Computed values

DFT-HSE06 run on diamond cubic silicon in Fd-3m, complex formed by substitutional B and substitutional Pt, charge 0, spin 1/2, about C3v symmetry, nucleus: Pt with 1 B at 2.16 Å and 3 Si at 2.38 Å, part of the defect, 2.16 Å from the atom with the most spin finished: net spin on the atom (in its Voronoi cell) = 0.144 electrons, net s spin on the atom (in its PAW sphere) = 0.012 electrons, net p spin on the atom (in its PAW sphere) = 0.026 electrons, net d spin on the atom (in its PAW sphere) = 0.007 electrons